With r2SCAN on HSE06 geometries, we obtain for a complex of substitutional Y on the Hf site and the H interstitial in ferroelectric orthorhombic HfO₂ (charge -1, spin 1/2, about C1 symmetry, nucleus: O with 4 Hf at 2.12 to 2.25 Å and 1 H at 2.32 Å, 2.32 Å from the atom with the most spin) (remark: this charge is never the stable one; the electron may be partly the host's own) a ¹⁷O CQ of -1.37 MHz and a Voronoi atomic spin population ρ of 0.043 electrons. With r2SCAN on HSE06 geometries, we obtain for Ti on Zr's site next to interstitial O in monoclinic ZrO2 [P21/c] (charge -1, spin 1/2, about C1 symmetry, nucleus: O with 2 O at 2.04 to 2.34 Å and 3 Zr at 2.13 to 2.32 Å, part of the defect and with the most spin) (remark: this charge is never the stable one) a ¹⁷O CQ of -7.92 MHz and a Voronoi atomic spin population ρ of 0.565 electrons.